Q: What does r²SCAN give for CaZnOSe in Cmc21?
A: The elastic modulus c$_{44}$ is 29.8 GPa, the elastic modulus c$_{55}$ is 26.8 GPa and the elastic modulus c$_{66}$ is 37.9 GPa.

Q: What does r²SCAN give for TiTa$_4$Nb$_3$ in Pmmm?
A: The elastic modulus c$_{44}$ is 48.8 GPa, the elastic modulus c$_{55}$ is 46.8 GPa and the elastic modulus c$_{66}$ is 44.1 GPa.